Computed values

freestanding (001)-oriented tetragonal HfO2 (P42/nmc) thin film with a thickness of 6 cation layers, reference cell for hkl: 3.6 × 3.6 × 5.2 Å, O → NH substitutions per face: 1 per 25 Å² by r2SCAN+rVV10 (remark: not checked against measurements; the bare film is only metastable; it may have no barrier to the lower form; only metastable) -> substitution energy relative to the clean slab, per O replaced by NH, with NH3 as reactant and H2O as by-product (negative if exothermic) 0.982 eV
free-standing wurtzite (P6_3mc) ZnO(0001) slab with 6 cation layers, adsorption of NH2⁻ at the positive polar face and H⁺ at the opposite face, each at an areal density of 1 per 36 Å², 2×2 cell by r2SCAN+rVV10 (remark: not checked against measurements; unsure, as the film's gap is nearly or fully closed in r2SCAN+rVV10; includes the effect of the field from its faces' net charge; the bare film is only metastable) -> reaction energy relative to the bare film per pair of charges added to the surfaces, with uptake of NH3 (negative if favorable) -3.425 eV
freestanding (100)-oriented tetragonal Hf0.5Zr0.5O2 (P42/nmc) thin film with a thickness of 8 cation layers, 1 NH-for-O substitution(s) per 37 Å² surface cell on each side, layer-by-layer Hf/Zr ordering, indices of the 3.6 × 3.6 × 5.2 Å bulk cell by r2SCAN on r2SCAN+rVV10 geometries (remark: not checked against measurements; the bare film is only metastable; it may have no barrier to the lower form; only metastable) -> substitution energy relative to the clean slab, per O replaced by NH, with NH3 as reactant and H2O as by-product (negative if exothermic) 0.908 eV
unsupported (001) nanosheet comprising 6 cationic layers of orthorhombic Pca21-ZrO2, polar axis: c, cell area: 27 Å², positive face: N replaces O, negative face: H⁺ added, 1 of each per cell by LDA on r2SCAN+rVV10 geometries (remark: not checked against measurements; rough, as the bare film leaves this phase) -> energy change relative to the clean slab per surface charge pair added, with NH3 uptake and H2O release (negative if favourable) 2.154 eV
free-standing wurtzite (P6_3mc) AlN(0001) slab with 6 cation layers, 2×2 cell, 1 N³⁻ added on the positive face and 1 N³⁻ removed from the negative face per 33 Å² cell by LDA on r2SCAN+rVV10 geometries (remark: not checked against measurements; unsure, as the film's gap is nearly or fully closed in r2SCAN+rVV10; the bare film is only metastable) -> energy of the modified slab minus that of the bare slab, per pair of charges added to the faces -1.456 eV